DFT results

triclinic CsHI6 (space group P-1) by r2SCAN+rVV10 -> magnitude of the H quadrupole coupling constant 0.032 MHz, highest H NQR frequency 0.025 MHz
RbSn3As3 (space group Pnma) by r2SCAN+rVV10 -> mean Rb Bader volume 28.8 Å^3, mean Sn Bader volume 27.1 Å^3, mean As Bader volume 33.2 Å^3